Simulation summary

Calculations on an O vacancy with one H inside, in amorphous InYO (cation ratio In:Y = 5:1) with HSE06 (relaxed in HSE06) (remark: a learned potential made the glass; not checked against measurements; the RPA puts such levels lower in energy; some of its traps are shallow in r2SCAN, and may ionise in a larger cell) yield a standard deviation over sites of the transition level (+1/-1) of 0.25 eV and a standard deviation over sites of the transition level (+1/-1, after any downhill hop at each charge) of 0.24 eV. Calculations on O-site vacancy in 5:1 In:Nb amorphous oxide (cation atomic ratio) with DD-PBE0 (remark: a learned potential made the glass; not checked against measurements; single trapped electrons weren't searched, and may be lower in hybrids; at some sites another trap is over 1 eV lower) yield a standard deviation over sites of the transition level (+2/0, with both charges kept at one site) of 0.30 eV.